Computed values

r2SCAN+rVV10 predicts that Y3InTe6 [Cmc2_1, no. 36] has an average volume per atom of 33.1 Å³/atom.